Calculated properties

compound, system, functional, remark, result
thermal ALD of Co on Co(0001) with an Co(tmeda)Cl2 half-cycle followed by an Al(CH3)3 half-cycle, "doses: 10 Pa for 2 s then 100 Pa for 10 s, with 5 s purges, tmeda: tetramethylethylenediamine", a mean-field microkinetic model on r2SCAN+rVV10//rev-vdW-DF2 (worse than guessing on published processes), "this model missed its lab check; the model has no sink for the precursor's carbon, so any that stays limits growth; saturation is unsure, as dense layers rebuild the surface; no growth of Co, with solid C favoured; that may be false, as this functional puts deposition too far uphill; the co-reactant alone keeps depositing its own metal", net Co GPC at 300 °C 0.00 atoms/nm²
"thermal ALD of CoSi2 on Co/Si-terminated CoSi2(110) from Co(EtCp)2, then SiHCl3, then H2", "doses: 10 Pa for 2 s then 100 Pa for 10 s then 100 Pa for 10 s, with 5 s purges", a mean-field microkinetic model on r2SCAN+rVV10//rev-vdW-DF2 (worse than guessing on published processes), "this model missed its lab check; growth from the precursor alone may be false; the model has no sink for the precursor's carbon, so any that stays limits growth; some by-products' volatility is assumed; etching, with solid C favoured; that may be false, as this functional puts deposition too far uphill; etching may be this functional's error", net Co GPC at 400 °C -0.90 atoms/nm²; net Si GPC at 400 °C -1.8 atoms/nm²